Computed values

interstitial O at the (11-21)[1-100] symmetric tilt grain boundary in hcp Ti, one O atom per 0.25 nm² of boundary, pulled along its normal at 0 K with the lateral lattice held, 36-site bicrystal 5.1 Å across at its narrowest with boundaries 13 Å apart; r²SCAN (remark: not checked against measurements; a lower structure of the boundary may exist; the cell's two boundaries interact; the boundary hardly binds this guest, so it's unlikely to reach this coverage); last normal stress before it first gives way: 12.0 GPa